DFT results

Q: What does r2SCAN give for ThCr2Si2-type Co₂Si₂Sr (I4/mmm) ((001) biaxial strain, ε = +0.5%)?
A: The atomic volume is 16.6 Å³ per atom.

Task: estimate the HISS result for Al₂BInSb₄ (I4̄).
Answer: atomic volume 26.9 Å³ per atom